Computed values

Within DFT-HSE06, the (100) surface of LaMnRuP2 in I-4m2 (4.0 Å film) (remark: doubtful) is found to have a workfunction of 3.8 eV.

A (11-20) film of SrRh2Zn (about 11 Å thick (on the ordered crystal's own axes)) was studied in DFT-PBEsol, where its workfunction equals 3.9 eV.